Within ωB97X-D3(BJ), a ligand-transfer intermediate in the gas-phase reaction W(CH<sub>3</sub>)<sub>6</sub> + Zn(C<sub>2</sub>H<sub>5</sub>)<sub>2</sub> → W(C<sub>2</sub>H<sub>5</sub>)(CH<sub>3</sub>)<sub>5</sub> + Zn(C<sub>2</sub>H<sub>5</sub>)(CH<sub>3</sub>) (singlet state, old and new bonds both present) is found to have a d(W–C) for the bond broken by the reaction of 2.35 angstrom, a Mayer bond index of the W-C bond that the reaction cleaves of 0.75, a d(Zn–C) for the bond broken by the reaction of 2.18 angstrom, a Mayer bond index of the Zn-C bond that the reaction cleaves of 0.35, a r(W–C) for the bond made in the reaction of 2.42 angstrom and a Mayer bond order of the W–C bond formed in the reaction of 0.66.